First-principles data

Crystal, Space group, System, experiment, Theory, Remark, Result
TaNb2MoCo8, R3m, -1% biaxial strain in the (0001) plane, -, DFT (PBEsol), -, strain normal to the (0001) plane 0.702 %
GeSi₂N₄, Pm, -1% biaxial strain in the (001) plane, -, GFN1-xTB (tight binding), -, calculated smallest direct gap 4.211 eV
Sr2FeH6, Fm-3m, -, -, HSE06 hybrid DFT, -, calculated band gap 3.75 eV
HfSnS₄, P-3m1, -1% uniaxial strain along [11-20], -, PET-OMat-S+D3(BJ) (machine-learned potential), -, "energy relative to the unstrained cell 0.876 meV/atom; uniaxial stress, positive in tension -1.285 GPa"
hexagonal K₃Sb, -, +1% biaxial strain in the (0001) plane, "K3Sb (hexagonal, P63/mmc): band gap 1.1 eV (n-type photocathode)", mBJ, -, calculated band gap 1.67 eV
Mn2Co21B6, Fm-3m, -, -, DFT (PBE), -, energy of formation -0.17 eV per atom
alpha-PbF₂, -, -, formation enthalpy -677 kJ/mol (orthorhombic), DFT-LDA, doubtful: it includes the strain energy of another functional's geometry, energy of formation -2.59 eV per atom
LuScZr₂O₇, Imma, -, -, r2SCAN meta-GGA, -, volume 12.4 Å³ per atom
YScO3, R-3c, -, YScO3 (amorphous): band gap 6.0 eV (film), DFT (PBEsol), -, calculated band gap 3.78 eV
HfSi₇C₈, P3m1, -, -, GFN1-xTB (tight binding), -, mean electron mass 4.93 electron masses
ordered AlIn₀.₅Ga₀.₅O₃, R3, +1% biaxial strain in the (0001) plane, -, SevenNet-0 (machine-learned potential), -, volume 10.1 Å³ per atom
SnSi₅, P3m1, +2.4% shear strain between [0001] and [11-20], -, DFT (PBEsol), without LO-TO splitting, top optical phonon 481 cm⁻¹
RhCo, P3m1, -1.2% biaxial strain in the (0001) plane, -, rSCAN, -, density of states within about 0.2 eV of the Fermi level 1.171 states/eV per atom; mean Fermi velocity 3.193 10⁵ m/s; spin polarisation near the Fermi level -16.98 %; largest spin moment on one atom 1.973 μB
TlAuBi2, P4/mmm, -, -, PET-OMAD-S (machine-learned potential), -, elastic constant C11 66.37 GPa; elastic constant C12 67.81 GPa; elastic constant C13 57.42 GPa; elastic constant C33 63.88 GPa; elastic constant C44 9.87 GPa
ordered In₀.₂Al₀.₈P, R3m, -0.5% uniaxial strain along [0001], -, DFT (PBEsol), -, mean transverse strain 0.113 %
RuCoSi₂, P2₁, -4.5% biaxial strain in the (001) plane, -, PET-OMat-S (machine-learned potential), -, "energy relative to the unstrained cell 52.86 meV/atom; mean in-plane stress, positive in tension -16.59 GPa"